- NbWS4 in Cm: r2SCAN+D3(BJ) shortest distance from S to its first shell of neighbours 2.404 Å, longest distance from S to its first shell of neighbours 2.472 Å
- C2 S4 Zn1 in P2_1/c, monoclinic: r2SCAN+D3(BJ) shortest distance from S to its first shell of neighbours 1.676 Å, longest distance from S to its first shell of neighbours 1.686 Å